Simulation summary

crystal; system; method; remark; activation energy for reaction out of the adsorbed state from the Arrhenius equation at 250 °C [eV]; lg(k/s⁻¹) for the reaction starting from the adsorbed state, 250 °C; log10 of the reverse rate constant in s⁻¹ at 250 °C; log10 of the probability of reaction per gas-surface collision at 250 °C
β-Si3N4(0001) with 6.0 × 10¹⁴ cm⁻² OH and 6.0 × 10¹⁴ cm⁻² NH; reaction OH* + BuSH → SBu* + H2O (BuSH = butanethiol), 1.50 nm² cell, gas at 10 Pa; transition-state theory on rev-vdW-DF2//r²SCAN+rVV10; "this method missed its lab check on sticking probabilities; the slab has a lower form"; 2.26; -10.7; -1.4; -23.6
a-SiO2 (4.1 OH/nm²); "reaction [C4H11O2Si]* + Mo(CO)6 → [C4H11O2Si]Mo(CO)5* + CO at a full inhibitor layer of butyltrihydroxysilane (bound by Si(nBu)(OH)3 + H* → SiC4H11O2* + H2O; 2.8 per nm²), less one molecule per cell,, 1.45 nm² cell, gas at 10 Pa"; transition-state theory on rev-vdW-DF2//r²SCAN+rVV10; "not checked against measurements; one patch of a glass that a learned potential made; the slab has a lower form; with estimated vibrations"; 1.36; -0.5; 8.0; -11.6